Formula & Space group & System & Theory & Energy of substitution [eV] \\
\hline
In5GaAs2Sb4 & Pm & P_Sb defect (site 4 of 4), 1/8 substitution & PET-OMAD-S (machine-learned potential) & -0.04 \\